Computed values

Compound, System, Method, Remark, "log10 P (P in mol m⁻¹ s⁻¹ Pa⁻¹, dilute gas, 25 °C, median of 5 cells)", "log10 P (P in mol m⁻¹ s⁻¹ Pa⁻¹, dilute gas, 200 °C, median of 5 cells)", "log10 P (P in mol m⁻¹ s⁻¹ Pa⁻¹, dilute gas, 400 °C, median of 5 cells)", "log10 P (P in mol m⁻¹ s⁻¹ Pa⁻¹, dilute gas, 900 °C, median of 5 cells)"
densified amorphous SiO2, one NO molecule, transition-state theory on rev-vdW-DF2 on r2SCAN+rVV10 geometries, not checked against measurements; the glass is a bond-switching model; the search can miss sites where the gas takes an electron or reacts; uncertain by an order of magnitude or more; a real film may be far more permeable; in some cells a lower path may be missing, -44.5, -33.9, -28.5, -22.9